First-principles data

Within HSEsol, a two-dimensional (2D) nanosheet of CrAsSe4 (remark: doubtful: the k-mesh, or the interpolation on it, may be too coarse) is found to have a magnetic moment per atom of 0.43 μB/atom.
Within DFT-PBEsol, YAlN2 (P4/mmm) is found to have a crystallographic density D_x of 5.003 g/cc, an average nearest-neighbor distance of 2.277 angstrom, an a-axis length of 3.239 angstrom, a c lattice constant of 4.553 angstrom and a mean bond length between the Y site and its 6 nearest neighbours of 2.286 angstrom.
Within DFT-PBE, a two-dimensional (2D) nanosheet of ZrSn2S6 is found to have a formation energy per atom of -0.75 eV per atom.
Within GLLB-SC, Li8SiGeO8 (Amm2) is found to have an electron band mass of 0.72 m₀.
Within PBE0, Al2PAs (R3m) is found to have a calculated VBM–CBM gap of 2.78 eV.
Within DFT-PBE, YSc2In2N5 (R3m) (uniaxial strain ε = -0.75% along [11-20]) is found to have a calculated VBM–CBM gap of 1.18 eV.
L12 YPt3 was studied in DFT-PBE, where its frequency of the lowest Γ-point optical mode (negative values denote imaginary frequencies) equals 113.0 cm-1.
AgZnCoF6 (P-31c) was studied in PBE+U, where its cell volume per atom equals 12.8 Å³/atom.
Cu3NbO4 (P-43m) was studied in DFT-PBEsol, where its formation energy per atom equals -0.94 eV per atom.
Fe2Co5 (I4/mmm) (-1% biaxial strain in the (001) plane) was studied in DFT-r2SCAN, where its density of states within about 0.2 eV of the Fermi energy equals 0.778 states/eV per atom, its spin polarization P close to the Fermi level equals -65.19 % and its largest on-site spin moment equals 2.853 μ_B.
A two-dimensional (2D) nanosheet of WS2 (biaxially strained in plane by +1%) was studied in WC, where its E_vac − E_VBM equals 5.74 eV.
Within DFT-PBE, PtNi3GeSi3 (Pm) (uniaxial strain ε = +1% along [100]) is found to have a density of states within about 0.2 eV of the Fermi energy of 0.312 states/eV per atom.